Compound	Space group	System	Method	Calculated maximum gap around the Fermi energy [eV]	Calculated E_gap (HOMO-LUMO) [eV]
Al₃Sc₄YN₈	No. 160	substitutional As on the N site (site 7 of 8), 3.12% As doping	DD-r²SCANH	1.053	1.053